formula, case, functional, remark, ΔE_ads for the molecularly adsorbed state (negative = stable) [eV]
a-SiO2 slab with 4.1 surface OH per nm², "tricarbonyl(trimethylenemethane)ruthenium adsorbed on a full inhibitor layer of HCOOH (bound by HCOOH + OH* → CHO2* + H2O; 4.1 per nm²), less one molecule per cell,, cell footprint 1.45 nm²", HSE06-D3(BJ)//r2SCAN+rVV10, not checked against measurements; one patch of a glass that a learned potential made; the slab has a lower form, -0.59